First-principles data

With PBEsol, we obtain for CoPd₂PtNi₄ (No. 123) an average volume per atom of 12.2 A^3/atom.